First-principles data

According to DFT-PBEsol, Te solute atom at the Σ3 (111) symmetric tilt grain boundary about [1-10] in fcc Cu (one solute atom per 0.66 nm²) (remark: the same calculation in r2SCAN missed its lab check) has a minimum segregation energy over all sites, relative to a substitutional site in bulk Cu (negative if bound) of 0.01 eV.